Q: What does r2SCAN+rVV10 give for C₆H₁₅NO₈ (P2₁)?
A: The mean Bader effective charge QB of C is 0.89 e, the mean Bader effective charge QB of H is 0.38 e, the mean Bader effective charge QB of O is -1.24 e and the mean Bader effective charge QB of N is -1.16 e.